Simulation summary

At the LC-ωPBE-D3(BJ)/SMD//B3LYP-D4 level, the aqueous cleavage of the Si-F bond of Si(OSiH3)3-F (a cluster model of fluorinated SiO2) by water (3 further explicit waters, in pure water, associative path) (remark: this method missed its lab check) shows a Gibbs energy change ΔG for forming the prereaction complex from the separated reactants at 25 °C of 22.2 kJ mol⁻¹, a ΔG of TS1 for Si-O bond formation at 25 °C with respect to the separate reactants of 48.0 kJ mol⁻¹, a Gibbs free energy at 25 °C of adduct intermediate Int1 referenced to the infinitely separated reactants of 43.0 kJ mol⁻¹, a ΔG‡ of TS2 (3 H transfers) measured from the separated reactants at 25 °C of 56.3 kJ mol⁻¹, a Gibbs free energy change from the separated reactants to the second intermediate, an adduct, at 25 °C of 47.7 kJ mol⁻¹ and a ΔG(INT3, adduct) vs. separated reactants at 25 °C of 60.0 kJ mol⁻¹.
According to ωB97M-V/C-PCM//B3LYP-D4, the aqueous reaction Si(NHSiH3)(NH2)2-NH2 + OH⁻ (Si–N scission, SiN_x cluster model) (3 further explicit waters, etchant at 1 mol/L, associative path) (remark: this method missed its lab check) has a Gibbs energy change ΔG for forming the prereaction complex from the separated reactants at 25 °C of 32.8 kJ mol⁻¹, a ΔG of TS1 for Si-O bond formation at 25 °C with respect to the separate reactants of 63.7 kJ mol⁻¹, a Gibbs free energy at 25 °C of adduct intermediate Int1 referenced to the infinitely separated reactants of 41.9 kJ mol⁻¹, a G(TS2) − G(separated reactants) for H transfer at 25 °C of 48.3 kJ mol⁻¹, a Gibbs free energy change from the separated reactants to the second intermediate, an adduct, at 25 °C of 26.2 kJ mol⁻¹ and a Gibbs free energy of the product complex relative to the separated reactants at 25 °C of -29.4 kJ mol⁻¹.
According to DLPNO-CCSD(T)/CBS//B3LYP-D4 plus ωB97M-V/SMD solvation, the aqueous cleavage of the Si-H bond of SiH(SiH3)2-H (a cluster model of silicon) by F⁻ (3 further explicit waters, etchant at 1 mol/L, associative path) (remark: this method missed its lab check) has a Gibbs energy change ΔG for forming the prereaction complex from the separated reactants at 25 °C of 37.1 kJ mol⁻¹, a ΔG of TS1 for Si-F bond formation at 25 °C with respect to the separate reactants of 77.3 kJ mol⁻¹, a Gibbs free energy change for forming the intermediate adduct from the separated reactants at 25 °C of 63.6 kJ mol⁻¹, a G_rel of the second TS (Si–H bond rupture with H transfer, 25 °C, zero at the isolated reactants) of 127.8 kJ mol⁻¹ and a Gibbs free energy of the product complex relative to the separated reactants at 25 °C of 0.3 kJ mol⁻¹.
According to LC-ωPBE-D3(BJ)/SMD//B3LYP-D4, the H3PO4-assisted hydrolysis of the Si–Si bond in the silicon cluster model SiH(SiH3)(OH)-SiH3 in aqueous solution (3 further explicit waters, etchant at 1 mol/L, associative path) (remark: this method missed its lab check) has a Gibbs energy change ΔG for forming the prereaction complex from the separated reactants at 25 °C of 13.0 kJ mol⁻¹, a relative Gibbs energy of TS1 (Si-O bond forming and H transfer, 25 °C, separated reactants taken as zero) of 93.1 kJ mol⁻¹, a Gibbs free energy change for forming the intermediate adduct from the separated reactants at 25 °C of 93.2 kJ mol⁻¹, a free energy of the second transition state (Si–Si bond breaking, 2 hydrogen transfers) with respect to the isolated reactants at 25 °C of 115.6 kJ mol⁻¹ and a Gibbs free energy of the product complex relative to the separated reactants at 25 °C of -60.2 kJ mol⁻¹.
According to r2SCAN-D4/SMD//B3LYP-D4, the aqueous-phase peracetic acid oxidation of the Ge-Si bond in a Ge(GeH3)(SiH3)(OH)-SiH3 cluster representing SiGe (3 further explicit waters, etchant at 1 mol/L, multistep oxidation) (remark: this method missed its lab check) has a Gibbs energy change ΔG for forming the prereaction complex from the separated reactants at 25 °C of 13.4 kJ mol⁻¹, a ΔG of TS1 for Si-O bond formation at 25 °C with respect to the separate reactants of 70.7 kJ mol⁻¹, a relative Gibbs free energy of Int1 (bond unbroken, 25 °C, separated reactants = 0) of 57.4 kJ mol⁻¹, a Gibbs energy of the second intermediate relative to the separated reactants (with the bond whole, 25 °C) of 46.0 kJ/mol, a Gibbs energy of the third transition state relative to the separated reactants (Ge-O forms, Ge-Si breaks and O-O breaks, 25 °C) of 34.3 kJ/mol and a Gibbs free energy of the product complex relative to the separated reactants at 25 °C of -420.1 kJ mol⁻¹.
According to LC-ωPBE-D3(BJ)/SMD//B3LYP-D4, the scission of the germanium–oxygen bond in Ge(OH)3-OSiH3 (a molecular model for the oxide of SiGe) by NH3 in water (3 further explicit waters, etchant at 1 mol/L, associative path) (remark: this method missed its lab check) has a Gibbs energy change ΔG for forming the prereaction complex from the separated reactants at 25 °C of 30.3 kJ mol⁻¹, a ΔG of TS1 for Ge-N bond formation at 25 °C with respect to the separate reactants of 44.4 kJ mol⁻¹, a Gibbs free energy at 25 °C of adduct intermediate Int1 referenced to the infinitely separated reactants of 14.6 kJ mol⁻¹, a G_rel(TS2) at 25 °C (Ge–O bond making, isolated reactants = 0) of 37.9 kJ mol⁻¹, a Gibbs free energy change from the separated reactants to the second intermediate, an adduct, at 25 °C of 36.7 kJ mol⁻¹ and a Gibbs energy ΔG of transition state 3 (involving 2 hydrogen transfers) at 25 °C referenced to the reactants at infinite separation of 69.8 kJ mol⁻¹.
According to PBE0-D3(BJ)/SMD//B3LYP-D4, HF2⁻-induced splitting of TaO(OH)2-OTaO(OH)2 (Ta2O5 model cluster) at its Ta–O bond under aqueous conditions (3 further explicit waters, etchant at 1 mol/L, a path on which the metal first binds the new group) (remark: this method missed its lab check; includes the metal's uptake of water; the metal may hold too few waters; forms with a further bridge, which can be much lower, were left out) has a Gibbs energy change ΔG for forming the prereaction complex from the separated reactants at 25 °C of -30.6 kJ mol⁻¹, a relative Gibbs energy of TS1 (Ta-F bond forming and H transfer, 25 °C, separated reactants taken as zero) of -15.4 kJ mol⁻¹, a Gibbs free energy of the first intermediate (bond intact, new non-water ligand on the metal) relative to the separated reactants at 25 °C of -78.5 kJ mol⁻¹, a ΔG‡ of TS2 (Ta–F bond making with H transfer, 25 °C) measured from the separated reactants of -62.5 kJ mol⁻¹, a G_rel of intermediate 2 after coordination of a new non-water ligand to the metal and before bond cleavage (25 °C, reference: separated reactants) of -127.2 kJ mol⁻¹ and a Gibbs energy ΔG of transition state 3 (involving 2 hydrogen transfers) at 25 °C referenced to the reactants at infinite separation of -74.0 kJ mol⁻¹.
At the LC-ωPBE-D3(BJ)/SMD//B3LYP-D4 level, OH⁻-induced splitting of Ge(OH)3-OGeH3 (GeO2 model cluster) at its Ge–O bond under aqueous conditions (3 further explicit waters, etchant at 1 mol/L, associative path) (remark: this method missed its lab check) shows a Gibbs energy change ΔG for forming the prereaction complex from the separated reactants at 25 °C of -0.5 kJ mol⁻¹, a relative Gibbs energy of TS1 (Ge-O bond forming and H transfer, 25 °C, separated reactants taken as zero) of 37.0 kJ mol⁻¹, a Gibbs free energy change for forming the intermediate adduct from the separated reactants at 25 °C of -1.8 kJ mol⁻¹, a free energy of the second transition state (Ge–O bond breaking) relative to the isolated reactants at 25 °C of 33.5 kJ mol⁻¹ and a Gibbs free energy of the product complex relative to the separated reactants at 25 °C of 9.4 kJ mol⁻¹.